NbRh2Cu [P4/mmm] was studied in r²SCAN, where its mean Bader basin volume (Nb) equals 12.2 Å³, its mean Bader basin volume (Rh) equals 16.2 Å³ and its mean Bader basin volume (Cu) equals 11.4 Å³. CrB-type YCo was studied in r²SCAN, where its mean Bader basin volume (Y) equals 17.6 Å³ and its mean Bader basin volume (Co) equals 24.2 Å³. Cs2EuCl4 [I4/mmm] was studied in r²SCAN+rVV10, where its mean Bader basin volume (Cs) equals 40.8 Å³, its mean Bader basin volume (Eu) equals 19.2 Å³ and its mean Bader basin volume (Cl) equals 36.9 Å³. Within r²SCAN, Ba2AgAu3Zn4 [P-4m2] is found to have a mean Bader basin volume (Ba) of 26.1 Å³, a mean Bader basin volume (Ag) of 23.1 Å³, a mean Bader basin volume (Au) of 28.4 Å³ and a mean Bader basin volume (Zn) of 16.7 Å³. Fe2Pd5Au2 [C2/m] was studied in r²SCAN, where its mean Bader basin volume (Fe) equals 10.9 Å³, its mean Bader basin volume (Pd) equals 15.4 Å³ and its mean Bader basin volume (Au) equals 18.3 Å³. Within r²SCAN+U, Ba3MnFe2O8 [P-3m1] is found to have a mean Bader basin volume (Ba) of 22.9 Å³, a mean Bader basin volume (Mn) of 7.1 Å³, a mean Bader basin volume (Fe) of 9.2 Å³ and a mean Bader basin volume (O) of 14.2 Å³. BaPdCuSn2 [P4/nmm] was studied in r²SCAN, where its mean Bader basin volume (Ba) equals 26.2 Å³, its mean Bader basin volume (Pd) equals 24.3 Å³, its mean Bader basin volume (Cu) equals 18.4 Å³ and its mean Bader basin volume (Sn) equals 25.6 Å³. Within r²SCAN+rVV10, Cs3Rb3MgCl8 [R-3m] is found to have a mean Bader basin volume (Cs) of 38.3 Å³, a mean Bader basin volume (Rb) of 28.2 Å³, a mean Bader basin volume (Mg) of 5.8 Å³ and a mean Bader basin volume (Cl) of 36.2 Å³. Gd4SiCl6 [Pbam] was studied in r²SCAN+rVV10, where its mean Bader basin volume (Gd) equals 18.3 Å³, its mean Bader basin volume (Si) equals 30.9 Å³ and its mean Bader basin volume (Cl) equals 32.3 Å³. Au3Ge2 [P-1] was studied in r²SCAN, where its mean Bader basin volume (Au) equals 21.0 Å³ and its mean Bader basin volume (Ge) equals 15.9 Å³. PuAu2Si2 [I4/mmm] was studied in r²SCAN, where its mean Bader basin volume (Pu) equals 20.9 Å³, its mean Bader basin volume (Au) equals 21.1 Å³ and its mean Bader basin volume (Si) equals 15.2 Å³. Nb3Ru [P4/mmm] was studied in r²SCAN, where its mean Bader basin volume (Nb) equals 15.5 Å³ and its mean Bader basin volume (Ru) equals 20.2 Å³. La2Rh3AuGa4 [P-4m2] was studied in r²SCAN, where its mean Bader basin volume (La) equals 21.5 Å³, its mean Bader basin volume (Rh) equals 21.9 Å³, its mean Bader basin volume (Au) equals 22.9 Å³ and its mean Bader basin volume (Ga) equals 15.3 Å³. Ag5MnCl8 [I-4] was studied in r²SCAN+U+rVV10, where its mean Bader basin volume (Ag) equals 18.8 Å³, its mean Bader basin volume (Mn) equals 12.7 Å³ and its mean Bader basin volume (Cl) equals 25.0 Å³. AgMn(SeO4)2 [P-1] was studied in r²SCAN, where its mean Bader basin volume (Ag) equals 20.3 Å³, its mean Bader basin volume (Mn) equals 7.8 Å³, its mean Bader basin volume (Se) equals 8.0 Å³ and its mean Bader basin volume (O) equals 13.7 Å³. Within r²SCAN, Co5Rh [C2/m] is found to have a mean Bader basin volume (Co) of 10.9 Å³ and a mean Bader basin volume (Rh) of 15.3 Å³. Ba3Ca5 [R-3m] was studied in r²SCAN, where its mean Bader basin volume (Ba) equals 54.7 Å³ and its mean Bader basin volume (Ca) equals 47.3 Å³. Within r²SCAN, Li2NbO3 [Immm] is found to have a mean Bader basin volume (Li) of 2.8 Å³ and a mean Bader basin volume (Nb) of 10.0 Å³. BaMnP2O7 [P21/c] was studied in r²SCAN+U, where its mean Bader basin volume (Ba) equals 24.0 Å³, its mean Bader basin volume (Mn) equals 11.4 Å³, its mean Bader basin volume (P) equals 2.8 Å³ and its mean Bader basin volume (O) equals 16.0 Å³. Within r²SCAN, Rb2Mg3CdF12 [R-3m] is found to have a mean Bader basin volume (Rb) of 29.6 Å³, a mean Bader basin volume (Mg) of 4.3 Å³, a mean Bader basin volume (Cd) of 12.2 Å³ and a mean Bader basin volume (F) of 15.9 Å³. Y4AsPSe2 [P2/m] was studied in r²SCAN, where its mean Bader basin volume (Y) equals 15.7 Å³, its mean Bader basin volume (As) equals 32.6 Å³, its mean Bader basin volume (P) equals 31.1 Å³ and its mean Bader basin volume (Se) equals 32.4 Å³. Gd3Si2O6Cl5 [C2/m] was studied in r²SCAN, where its mean Bader basin volume (Gd) equals 15.5 Å³, its mean Bader basin volume (Si) equals 2.7 Å³, its mean Bader basin volume (O) equals 16.2 Å³ and its mean Bader basin volume (Cl) equals 32.7 Å³. Within r²SCAN+U, GeV2O4F2 [Pnma] is found to have a mean Bader basin volume (Ge) of 7.9 Å³, a mean Bader basin volume (V) of 7.8 Å³, a mean Bader basin volume (O) of 13.5 Å³ and a mean Bader basin volume (F) of 12.9 Å³. Within r²SCAN, LaRhAu2 [I4/mmm] is found to have a mean Bader basin volume (La) of 18.3 Å³, a mean Bader basin volume (Rh) of 19.3 Å³ and a mean Bader basin volume (Au) of 20.8 Å³. SrCu2Zn9 [I41/amd] was studied in r²SCAN, where its mean Bader basin volume (Sr) equals 18.2 Å³, its mean Bader basin volume (Cu) equals 14.4 Å³ and its mean Bader basin volume (Zn) equals 15.4 Å³. Within r²SCAN, CaY2BiO6 [R3] is found to have a mean Bader basin volume (Ca) of 12.2 Å³, a mean Bader basin volume (Y) of 12.9 Å³, a mean Bader basin volume (Bi) of 16.6 Å³ and a mean Bader basin volume (O) of 15.7 Å³. Within r²SCAN, W2C [Pnnm] is found to have a mean Bader basin volume (W) of 14.1 Å³ and a mean Bader basin volume (C) of 9.2 Å³. Within r²SCAN+rVV10, rhombohedral C60 polymer (C) is found to have a mean Bader basin volume (C) of 9.3 Å³. Within r²SCAN, Ag2VO2(AsO4) [P-1] is found to have a mean Bader basin volume (Ag) of 18.6 Å³, a mean Bader basin volume (V) of 6.6 Å³, a mean Bader basin volume (As) of 7.5 Å³ and a mean Bader basin volume (O) of 13.2 Å³. CrFePd4 [P4/mmm] was studied in r²SCAN, where its mean Bader basin volume (Cr) equals 10.8 Å³, its mean Bader basin volume (Fe) equals 10.7 Å³ and its mean Bader basin volume (Pd) equals 16.2 Å³. Hf3Zr3IrBi2 [P-62m] was studied in r²SCAN, where its mean Bader basin volume (Hf) equals 17.7 Å³, its mean Bader basin volume (Zr) equals 18.3 Å³, its mean Bader basin volume (Ir) equals 28.7 Å³ and its mean Bader basin volume (Bi) equals 31.8 Å³. ZnSb2O(PO4)2 [P212121] was studied in r²SCAN, where its mean Bader basin volume (Zn) equals 9.7 Å³, its mean Bader basin volume (Sb) equals 21.3 Å³, its mean Bader basin volume (P) equals 2.8 Å³ and its mean Bader basin volume (O) equals 15.6 Å³.